Crystal & Symmetry & Case & Functional & Remark & Surface energy [J/m²] \\
\hline
Mo2P & P21/m & (011) surface & DFT-r2SCAN & - & 2.10 \\
W-Tc compound WTc$_3$ & No. 194 & (11-20) facet & DFT-r2SCAN & - & 2.59 \\
ordered AgInTe$_{1.5}$S$_{0.5}$ & No. 5 & (2 0 -1) facet & r2SCAN+rVV10 & - & 0.44 \\
BiSn$_4$PTe$_4$ & No. 8 & (0 1 0) facet & DFT-r2SCAN & perhaps lowered by a distortion & 0.32 \\
AgGe2Br5 & C2/m & (100) surface & r2SCAN+rVV10 & - & 0.12 \\
Ti-Nb-Ru compound TiNbRu$_2$ & No. 65 & (0 4 1) facet & DFT-r2SCAN & - & 2.31 \\
Ga2Ti2TaNbO12 & Cmm2 & (010) surface & r2SCAN+rVV10 & - & 1.26 \\
Ca$_2$(O$_2$)F$_2$ & No. 12 & (0 0 1) facet & r2SCAN+rVV10 & - & 0.64 \\
lead aluminum telluride (PbAl$_2$Te$_4$) & No. 97 & (1 0 0) facet & r2SCAN+rVV10 & - & 0.25 \\
PbGa2Te4 & I422 & (100) surface & r2SCAN+rVV10 & - & 0.28 \\
ordered ZnZr$_{0.5}$Ti$_{0.5}$N$_2$ & No. 7 & (1 2 -1) facet & DFT-r2SCAN & may be polar & 1.42 \\
Ba-Mg-Bi compound BaMg$_2$Bi$_2$ & No. 62 & (2 1 0) facet & DFT-r2SCAN & - & 0.56 \\